DFT results

[transition-state theory on r²SCAN+rVV10] Cu2O(100) with 5.6 bridging OH per 100 Å² (model for the native oxide on copper), reaction [C5H7O2]* + Hf(NMe2)4 → NMe2* + [C5H7O2]Hf(NMe2)3* (Hf(NMe2)4 = tetrakis(dimethylamido)hafnium) at a full inhibitor layer of acetylacetone (enol) (bound by Hacac + OH* → C5H7O2* + H2O; 2.8 per nm²), 1.43 nm² cell, gas at 10 Pa (remark: not checked against measurements; a surface atom is drawn up, over an unknown barrier; from a constrained structure, not a true saddle; in the adsorbed product the ligand only bridges to the surface; the product can fall back, so it assumes a further step that takes 1 s; with estimated vibrations): common logarithm of the net per-site reaction rate in s⁻¹ at 150 °C, competition from other reactions ignored = -21.7, common logarithm of the net per-site reaction rate in s⁻¹ at 250 °C, competition from other reactions ignored = -19.2, common logarithm of the net per-site reaction rate in s⁻¹ at 350 °C, competition from other reactions ignored = -19.0
[transition-state theory on rev-vdW-DF2//r²SCAN+rVV10] bare Ru(0001), reaction toluidine → C7H8N* + H* (by C-H scission; toluidine = p-toluidine), 1.01 nm² cell, gas at 10 Pa (remark: this method missed its lab check on sticking probabilities; assumes that the H is carried off): common logarithm of the net per-site reaction rate in s⁻¹ at 150 °C, competition from other reactions ignored = 4.3, common logarithm of the net per-site reaction rate in s⁻¹ at 250 °C, competition from other reactions ignored = 4.3, common logarithm of the net per-site reaction rate in s⁻¹ at 350 °C, competition from other reactions ignored = 4.3, common logarithm of the net per-site reaction rate in s⁻¹ at 450 °C, competition from other reactions ignored = 4.3
[transition-state theory on rev-vdW-DF2//r²SCAN+rVV10] non-crystalline SiO2 with 4.1 surface OH groups per square nanometer, reaction [C2F3O2]* + MoCl5 → Cl* + [C2F3O2]MoCl4 at a full inhibitor layer of CF3COOH (bound by CF3COOH + OH* → C2O2F3* + H2O; 3.4 per nm²), less one molecule per cell,, 1.45 nm² cell, gas at 10 Pa (remark: not checked against measurements; one patch of a glass that a learned potential made; the slab has a lower form; with estimated vibrations): common logarithm of the net per-site reaction rate in s⁻¹ at 250 °C, competition from other reactions ignored = -13.6, common logarithm of the net per-site reaction rate in s⁻¹ at 400 °C, competition from other reactions ignored = -10.8, common logarithm of the net per-site reaction rate in s⁻¹ at 550 °C, competition from other reactions ignored = -9.0
[transition-state theory on r²SCAN+rVV10] hydroxylated monoclinic ZrO2 (-111) surface with a bridging OH density of 4.5 nm⁻², reaction O-H* + HfI4 → O-HfI3* + HI, 1.33 nm² cell, gas at 10 Pa (remark: this method missed its lab check on sticking probabilities; a lower path may exist; includes a rearrangement of the surface; other bonds change too): common logarithm of the net per-site reaction rate in s⁻¹ at 150 °C, competition from other reactions ignored = -2.4, common logarithm of the net per-site reaction rate in s⁻¹ at 250 °C, competition from other reactions ignored = 1.0, common logarithm of the net per-site reaction rate in s⁻¹ at 350 °C, competition from other reactions ignored = 3.2, common logarithm of the net per-site reaction rate in s⁻¹ at 450 °C, competition from other reactions ignored = 3.8
[transition-state theory on optB88-vdW//r²SCAN+rVV10] pristine Mo(110), reaction [C5H14NSi]* + Mo(NMe2)4 → NMe2* + [C5H14NSi]Mo(NMe2)3* (Mo(NMe2)4 = tetrakis(dimethylamido)molybdenum) at a full inhibitor layer of (dimethylamino)trimethylsilane (bound by SiMe3(NMe2) → SiC5H14N* + ½ H2; 2.0 per nm²), 1.54 nm² cell, gas at 10 Pa (remark: not checked against measurements; an unconfirmed saddle; the product can fall back, so it assumes a further step that takes 1 s; with estimated vibrations): common logarithm of the net per-site reaction rate in s⁻¹ at 150 °C, competition from other reactions ignored = -20.5, common logarithm of the net per-site reaction rate in s⁻¹ at 250 °C, competition from other reactions ignored = -19.8, common logarithm of the net per-site reaction rate in s⁻¹ at 350 °C, competition from other reactions ignored = -19.3
[transition-state theory on rev-vdW-DF2//r²SCAN+rVV10] bare Cu(100), reaction HfCl4 → HfCl3* + Cl* at a full inhibitor layer of (dimethylamino)trimethylsilane (bound by SiMe3(NMe2) → SiC5H14N* + ½ H2; 2.0 per nm²), 1.01 nm² cell, gas at 10 Pa (remark: not checked against measurements; from a constrained structure, not a true saddle; the inhibitors move aside, over an unknown barrier; the product can fall back, so it assumes a further step that takes 1 s; the top may be a constrained point on the way into the layer; with estimated vibrations): common logarithm of the net per-site reaction rate in s⁻¹ at 150 °C, competition from other reactions ignored = -4.9, common logarithm of the net per-site reaction rate in s⁻¹ at 250 °C, competition from other reactions ignored = -6.2, common logarithm of the net per-site reaction rate in s⁻¹ at 350 °C, competition from other reactions ignored = -7.1
[transition-state theory on rev-vdW-DF2//r²SCAN+rVV10] clean TiN(100) surface, reaction MoOCl4 → MoOCl3* + Cl* at a full inhibitor layer of pyridine (bound by pyridine → C5H4N* + ½ H2; 4.5 per nm²), less one molecule per cell,, 1.78 nm² cell, gas at 10 Pa (remark: not checked against measurements; no saddle was found; the product can fall back, so it assumes a further step that takes 1 s; the products lie above the transition state; with estimated vibrations): common logarithm of the net per-site reaction rate in s⁻¹ at 250 °C, competition from other reactions ignored = -3.2, common logarithm of the net per-site reaction rate in s⁻¹ at 400 °C, competition from other reactions ignored = -2.5, common logarithm of the net per-site reaction rate in s⁻¹ at 550 °C, competition from other reactions ignored = -2.5
[transition-state theory on r²SCAN+rVV10] bare W(110), reaction Hf(NMe2)4 → Hf(NMe2)3* + NMe2* (Hf(NMe2)4 = tetrakis(dimethylamido)hafnium) at a full inhibitor layer of diethyl sulfide (bound by Et2S → C2H5S* + C2H5*; 2.7 per nm²), less one molecule per cell,, 1.48 nm² cell, gas at 10 Pa (remark: not checked against measurements; from a constrained structure, not a true saddle; the inhibitors move aside, over an unknown barrier; the product can fall back, so it assumes a further step that takes 1 s; the top may be a constrained point on the way into the layer; with estimated vibrations): common logarithm of the net per-site reaction rate in s⁻¹ at 150 °C, competition from other reactions ignored = -11.4, common logarithm of the net per-site reaction rate in s⁻¹ at 250 °C, competition from other reactions ignored = -13.0, common logarithm of the net per-site reaction rate in s⁻¹ at 350 °C, competition from other reactions ignored = -14.0
[transition-state theory on ωB97M-V//r²SCAN+rVV10] non-crystalline TiO2 with 4.1 surface OH groups per square nanometer, reaction O-[C3H9Si]* + HfCl4 → O-HfCl3* + [C3H9Si]Cl at a full inhibitor layer of (dimethylamino)trimethylsilane (bound by SiMe3(NMe2) + H* → SiC3H9* + C2H7N; 3.4 per nm²), less one molecule per cell,, 1.46 nm² cell, gas at 10 Pa (remark: not checked against measurements; one patch of a glass that a learned potential made; with estimated vibrations): common logarithm of the net per-site reaction rate in s⁻¹ at 150 °C, competition from other reactions ignored = -9.3, common logarithm of the net per-site reaction rate in s⁻¹ at 250 °C, competition from other reactions ignored = -5.1, common logarithm of the net per-site reaction rate in s⁻¹ at 350 °C, competition from other reactions ignored = -2.1
[transition-state theory on optB88-vdW//r²SCAN+rVV10] non-crystalline HfO2 with 6.7 surface OH groups per square nanometer, reaction O-H* + Hf(NMe2)4 → O-Hf(NMe2)3* + HNMe2 (Hf(NMe2)4 = tetrakis(dimethylamido)hafnium) at a full inhibitor layer of trimethoxy(propyl)silane (bound by Si(nPr)(OMe)3 + H* → SiC5H13O2* + CH4O; 2.5 per nm²), less one molecule per cell,, 1.19 nm² cell, gas at 10 Pa (remark: not checked against measurements; from a constrained structure, not a true saddle; one patch of a glass that a learned potential made; the top may be a constrained point on the way into the layer; with estimated vibrations): common logarithm of the net per-site reaction rate in s⁻¹ at 150 °C, competition from other reactions ignored = -3.6, common logarithm of the net per-site reaction rate in s⁻¹ at 250 °C, competition from other reactions ignored = -4.4, common logarithm of the net per-site reaction rate in s⁻¹ at 350 °C, competition from other reactions ignored = -4.9
[transition-state theory on optB88-vdW//r²SCAN+rVV10] non-crystalline Al2O3 with 7.2 surface OH groups per square nanometer, reaction C2H6ClOSi* + H* → C2H7ClOSi at a full inhibitor layer of dichlorodimethylsilane (bound by SiMe2Cl2 + H* → SiC2H6Cl* + HCl; 3.6 per nm²), 1.11 nm² cell (remark: r2SCAN+rVV10 missed its lab check on layers' densities and losses; one patch of a glass that a learned potential made; the loss may only thin the layer; the slab has a lower form): common logarithm of the net per-site reaction rate in s⁻¹ at 150 °C, competition from other reactions ignored = 4.0, common logarithm of the net per-site reaction rate in s⁻¹ at 250 °C, competition from other reactions ignored = 6.8, common logarithm of the net per-site reaction rate in s⁻¹ at 350 °C, competition from other reactions ignored = 8.4, common logarithm of the net per-site reaction rate in s⁻¹ at 450 °C, competition from other reactions ignored = 9.2
[transition-state theory on HSE06-D3(BJ)//r²SCAN+rVV10] 2×1-reconstructed Si(100) with both atoms of each dimer terminated by one H apiece, reaction H2 → H* + H* (opening one of the surface's Si-Si bonds), 1.18 nm² cell, gas at 10 Pa (remark: r2SCAN+rVV10 missed its lab check on barriers): common logarithm of the net per-site reaction rate in s⁻¹ at 150 °C, competition from other reactions ignored = -25.8, common logarithm of the net per-site reaction rate in s⁻¹ at 250 °C, competition from other reactions ignored = -20.3, common logarithm of the net per-site reaction rate in s⁻¹ at 350 °C, competition from other reactions ignored = -16.5, common logarithm of the net per-site reaction rate in s⁻¹ at 450 °C, competition from other reactions ignored = -13.8
[transition-state theory on optB88-vdW//r²SCAN+rVV10] amorphous Ta2O5 with 4.7 OH per nm², reaction [C5H7O2]* + Ru(tmm)(CO)3 → [C5H7O2]Ru(tmm)(CO)2* + CO (Ru(tmm)(CO)3 = tricarbonyl(trimethylenemethane)ruthenium) at a full inhibitor layer of acetylacetone (enol) (bound by Hacac + OH* → C5H7O2* + H2O; 3.1 per nm²), 1.27 nm² cell, gas at 10 Pa (remark: not checked against measurements; an unconfirmed saddle; one patch of a glass that a learned potential made; the slab has a lower form; with estimated vibrations): common logarithm of the net per-site reaction rate in s⁻¹ at 150 °C, competition from other reactions ignored = -16.6, common logarithm of the net per-site reaction rate in s⁻¹ at 250 °C, competition from other reactions ignored = -13.6, common logarithm of the net per-site reaction rate in s⁻¹ at 350 °C, competition from other reactions ignored = -11.5
[transition-state theory on rev-vdW-DF2//r²SCAN+rVV10] a-Si3N4 with 4.3 NH2/nm² and 4.3 NH/nm², reaction NH2* + Hacac → acac* + NH3 (Hacac = acetylacetone (enol)), 1.16 nm² cell, gas at 10 Pa (remark: this method missed its lab check on sticking probabilities; a higher saddle may lie on the way; an upper limit; its edge-sharing tetrahedra may be unusually reactive; one patch of a glass that a learned potential made; the slab has a lower form): common logarithm of the net per-site reaction rate in s⁻¹ at 150 °C, competition from other reactions ignored = -4.7, common logarithm of the net per-site reaction rate in s⁻¹ at 250 °C, competition from other reactions ignored = -4.2, common logarithm of the net per-site reaction rate in s⁻¹ at 350 °C, competition from other reactions ignored = -3.7, common logarithm of the net per-site reaction rate in s⁻¹ at 450 °C, competition from other reactions ignored = -3.4
[transition-state theory on rev-vdW-DF2//r²SCAN+rVV10] amorphous WO3 with 4.1 OH per nm² (a model of tungsten's native oxide), reaction O-[C3H9Si]* + Hf(NMe2)4 → O-Hf(NMe2)3* + [C3H9Si]NMe2 (Hf(NMe2)4 = tetrakis(dimethylamido)hafnium) at a full inhibitor layer of (dimethylamino)trimethylsilane (bound by SiMe3(NMe2) + H* → SiC3H9* + C2H7N; 2.7 per nm²), less one molecule per cell,, 1.46 nm² cell, gas at 10 Pa (remark: not checked against measurements; from a constrained structure, not a true saddle; one patch of a glass that a learned potential made; the constraint may raise the top; with estimated vibrations): common logarithm of the net per-site reaction rate in s⁻¹ at 150 °C, competition from other reactions ignored = -30.6, common logarithm of the net per-site reaction rate in s⁻¹ at 250 °C, competition from other reactions ignored = -25.8, common logarithm of the net per-site reaction rate in s⁻¹ at 350 °C, competition from other reactions ignored = -22.6
[transition-state theory on rev-vdW-DF2//r²SCAN+rVV10] amorphous Si2N2O (1.7 NH2/nm², 3.4 OH/nm², 3.4 NH/nm²), reaction O-H* + Ru(tmm)(CO)3 → O-Ru(CO)3(tmm·H)* (Ru(tmm)(CO)3 = tricarbonyl(trimethylenemethane)ruthenium), 1.18 nm² cell, gas at 10 Pa (remark: this method missed its lab check on sticking probabilities; its edge-sharing tetrahedra may be unusually reactive; one patch of a glass that a learned potential made; the product can fall back, so it assumes a further step that takes 1 s; the slab has a lower form): common logarithm of the net per-site reaction rate in s⁻¹ at 150 °C, competition from other reactions ignored = -10.8, common logarithm of the net per-site reaction rate in s⁻¹ at 250 °C, competition from other reactions ignored = -11.4, common logarithm of the net per-site reaction rate in s⁻¹ at 350 °C, competition from other reactions ignored = -11.8, common logarithm of the net per-site reaction rate in s⁻¹ at 450 °C, competition from other reactions ignored = -12.1
[transition-state theory on rev-vdW-DF2//r²SCAN+rVV10] pristine Pt(111), reaction HfCp2Cl2 → C10H9Cl2Hf* + H* (by C-H scission; HfCp2Cl2 = dichlorobis(cyclopentadienyl)hafnium), 1.07 nm² cell, gas at 10 Pa (remark: this method missed its lab check on sticking probabilities; a lower path may exist; a lower, reacted state exists; assumes that the H is carried off; its electronic state is in doubt; with estimated vibrations): common logarithm of the net per-site reaction rate in s⁻¹ at 150 °C, competition from other reactions ignored = 4.1, common logarithm of the net per-site reaction rate in s⁻¹ at 250 °C, competition from other reactions ignored = 4.1, common logarithm of the net per-site reaction rate in s⁻¹ at 350 °C, competition from other reactions ignored = 3.9, common logarithm of the net per-site reaction rate in s⁻¹ at 450 °C, competition from other reactions ignored = 3.5
[transition-state theory on r²SCAN+rVV10] amorphous MoO3 with 4.1 OH per nm² (a model of molybdenum's native oxide), reaction Ru(tmm)(CO)3 → Ru(tmm)(CO)2* + CO (Ru(tmm)(CO)3 = tricarbonyl(trimethylenemethane)ruthenium), 1.46 nm² cell, gas at 10 Pa (remark: this method missed its lab check on sticking probabilities; a lower path may exist; its electronic state is in doubt; may be too low, as electrons probably enter the slab's coarsely sampled conduction band; one patch of a glass that a learned potential made; with estimated vibrations): common logarithm of the net per-site reaction rate in s⁻¹ at 150 °C, competition from other reactions ignored = -14.4, common logarithm of the net per-site reaction rate in s⁻¹ at 250 °C, competition from other reactions ignored = -11.7, common logarithm of the net per-site reaction rate in s⁻¹ at 350 °C, competition from other reactions ignored = -9.8, common logarithm of the net per-site reaction rate in s⁻¹ at 450 °C, competition from other reactions ignored = -8.5
[transition-state theory on r²SCAN+rVV10] bare C54 TiSi2(001) surface, reaction [C2H6N]* + Ru(tmm)(CO)3 → [C2H6N]Ru(tmm)(CO)2* + CO (Ru(tmm)(CO)3 = tricarbonyl(trimethylenemethane)ruthenium) at a full inhibitor layer of bis(dimethylamino)dimethylsilane (bound by SiMe2(NMe2)2 → SiC4H12N* + C2H6N*; 1.3 per nm²), 1.57 nm² cell, gas at 10 Pa (remark: not checked against measurements; a higher saddle may lie on the way; from a constrained structure, not a true saddle; the constraint may raise the top; the slab has a lower form; the true top may be higher; with estimated vibrations): common logarithm of the net per-site reaction rate in s⁻¹ at 150 °C, competition from other reactions ignored = -32.1, common logarithm of the net per-site reaction rate in s⁻¹ at 250 °C, competition from other reactions ignored = -26.4, common logarithm of the net per-site reaction rate in s⁻¹ at 350 °C, competition from other reactions ignored = -22.5